Within DFT-LDA, double perovskite strontium aluminum niobate ((110) biaxial strain, ε = +1%) is found to have an E_strain of 2.583 meV/atom and an average in-plane stress (σ_xx + σ_yy)/2 (tensile > 0) of 3.819 GPa.
GaAl2P2Sb in I-4m2, tetragonal (-3.6% [001] uniaxial strain) was studied in PET-MAD-S 1.6+D3(BJ) (machine-learned potential), where its E_strain equals 6.625 meV/atom and its uniaxial tensile stress (negative in compression) equals -2.456 GPa.
Within r2SCAN meta-GGA, CdZnSeTe in R3m, rhombohedral ((10-10)-plane biaxial strain: +1.6%, cell clamped out of plane) is found to have an E_strain of 4.697 meV/atom and an average in-plane stress (σ_xx + σ_yy)/2 (tensile > 0) of 1.766 GPa.
Within PET-OMat-S (machine-learned potential), AlN in Fm-3m (-1.2% biaxial strain in the (001) plane) is found to have an E_strain of 3.179 meV/atom and an average in-plane stress (σ_xx + σ_yy)/2 (tensile > 0) of -5.270 GPa.
chalcopyrite BeGeN2 ((001) biaxial strain, ε = +2.4%) was studied in PET-OMat-S (machine-learned potential), where its E_strain equals 11.03 meV/atom and its average in-plane stress (σ_xx + σ_yy)/2 (tensile > 0) equals 7.612 GPa.
Within PET-OMat-S (machine-learned potential), Sr2MgZn in P4/mmm, tetragonal (shear strain of +3.38% between the [100] and [001] directions) is found to have an E_strain of 2.265 meV/atom and a shear stress component of 0.632 GPa.
BaZnO2 in Cmcm (+1% biaxial strain in the (010) plane) was studied in rigid-ion Morse (force field), where its E_strain equals 1.169 meV/atom and its average in-plane stress (σ_xx + σ_yy)/2 (tensile > 0) equals 1.194 GPa.
Within PET-OMAD-S (machine-learned potential), RbTaF3 in Pm-3m, cubic ((001) biaxial strain, ε = -1.5%) is found to have an E_strain of 3.463 meV/atom and an average in-plane stress (σ_xx + σ_yy)/2 (tensile > 0) of -2.543 GPa.